DFT results

r2SCAN on r2SCAN+rVV10 geometries gives the reaction Zn-O + HCl → Zn-Cl + H-O of one molecule with one Zn-O bond in a-ZnSnO3 (single representative site, bond length 2.1 Å, nearest neighbors 6 O for the attacked Zn and 3 Zn and 1 Sn for the leaving O, whose other bonds lie at 89°, 107° and 148° to the breaking bond) (remark: the same calculation in r2SCAN+rVV10 missed its lab check on reaction energies; a learned potential made the glass; other bonds change too; the search is unsure in glasses with a metal; the molecule falls apart with no barrier; the energy may include a settling of the glass) a ΔE_rxn (vs. free molecule + empty glass, negative = favourable) of 1.18 eV.
rev-vdW-DF2 gives RhCl3 adsorbed on the Rh(111) surface precovered with 7.9 × 10^14 NH/cm² (in-plane cell area 1.01 nm²) (remark: this method missed its lab check on clean surfaces; an adsorbed state may be short-lived; it may split as it lands) an adsorption energy penalty vs. the clean surface (positive = weaker binding) of 1.12 eV.
r2SCAN + Kubo-Greenwood on PBEsol geometries gives randomly distributed C_Ni substitutional defects in Ni2Al3 (space group No. 164) (mean over directions with stationary atoms, defect-to-lattice-site ratio 6.0:100, or 15% of the nickel positions) (remark: many defects may have changed form on relaxing; a cell changed shape, which a film might not allow) a residual resistivity ρ0 of 122 uOhm cm and a ρ_res/c (c = defect concentration) of 20 μΩ cm per % of sites.
PBEsol predicts that the band of the antisymmetric Si-Cl stretch of Cl bonded to Si (mixed with the skeletal bend at Si bonded to three Cl and O; 3 modes per cell) at the reacting site after the step Hf-O-H* + SiCl4 → Hf-O-SiCl3* + HCl (earlier: HfCl4 binds at O-H and loses Cl as HCl, then H2O replaces the grafted group's Cl with OH, releasing HCl (three times)) on α-cristobalite SiO2(101) with 4.9 single silanols per nm² (1.6 nm² cell) (remark: not checked against measurements; another conformer than in r2SCAN+rVV10; a dipole slope is far from the other methods'; the product may have lower forms) has an infrared intensity per cell for polarization perpendicular to the surface of 110 km/mol.